| Crystal | Symmetry | Method | Result |
|---|---|---|---|
| MgInGaS4 | Imma | r2SCAN | electron mass (along a) 0.15 m_e; electron mass (along c) 0.18 m_e; electron mass (along b) 0.21 m_e |
| C₃H₉Li₂NO₇S | P1̄ | r2SCAN+rVV10 | electron mass (at 2° from a) 5.3 m_e; electron mass (at 7° from [011]) 39 m_e |